DFT results

Task: estimate the RPBE//rev-vdW-DF2 result for CO adsorbed on Ru(10-15) (cell cross-section 1.35 nm^2).
Answer: average adsorption energy per adsorbate at a coverage of 0.7 nm⁻² (negative if bound) -1.42 eV, average adsorption energy per adsorbate at a coverage of 3.0 nm⁻² (negative if bound) -1.57 eV, average adsorption energy per adsorbate at a coverage of 5.9 nm⁻² (negative if bound) -1.59 eV, average adsorption energy per adsorbate at a coverage of 8.9 nm⁻² (negative if bound) -1.49 eV, average adsorption energy per adsorbate at a coverage of 11.8 nm⁻² (negative if bound) -1.22 eV and average adsorption energy per adsorbate at a coverage of 14.8 nm⁻² (negative if bound) -0.88 eV

Q: What does rev-vdW-DF2 give for CH2CHCHCH2 adsorbed on Mo(110) (cell cross-section 1.12 nm^2) (remark: a forced packing, past saturation)?
A: The average adsorption energy per adsorbate at a coverage of 4.5 nm⁻² (negative if bound) is -1.67 eV.